First-principles data

1. WMoS₂Se₂ (No. 8): r²SCAN+D3(BJ) shortest S–neighbor distance in the first coordination shell 2.390 Å, maximum distance from S to its first-shell neighbors 2.415 Å
2. ZrS₂ (No. 14): DFT-PBEsol shortest S–neighbor distance in the first coordination shell 2.474 Å, maximum distance from S to its first-shell neighbors 2.653 Å